{"formula": "clean TiN(100) versus NH₂/NH-terminated amorphous Si₃N₄ (4.3 and 4.3 nm⁻², respectively)", "case": "initial uptake of (1-ethyl-1,4-cyclohexadiene)(ethylbenzene)ruthenium after the inhibitor aniline (100 Pa; a layer with a one-molecule gap in each cell wherever it stays), precursor at 10 Pa", "xc": "transition-state theory on rev-vdW-DF2//r2SCAN+rVV10 (no better than guessing on published processes)", "remark": "this method missed its lab check on sticking probabilities; first steps on ideal surfaces, not a film's selectivity; one patch of a glass that a learned potential made; the limits are for a further step that takes 1 s or no time; the slab has a lower form; this approach missed its lab check on selectivity; uptake on Si3N4 is rough; uptake on TiN(100) is rough", "lower limit of log10 of the uptake rate on TiN(100) over that on Si3N4 (150 °C)": -12.0, "lower limit of log10 of the uptake rate on TiN(100) over that on Si3N4 (250 °C)": -9.4, "lower limit of log10 of the uptake rate on TiN(100) over that on Si3N4 (350 °C)": -7.7, "upper limit of log10 of the uptake rate on TiN(100) over that on Si3N4 (150 °C)": -5.9, "upper limit of log10 of the uptake rate on TiN(100) over that on Si3N4 (250 °C)": -5.2, "upper limit of log10 of the uptake rate on TiN(100) over that on Si3N4 (350 °C)": -4.7}